Co4 Nb3 Ta1 (Pm) | MACE-MPA-0 (machine-learned potential) | mixing energy relative to TaCo and NbCo in the Cmcm structure 0.170 meV atom⁻¹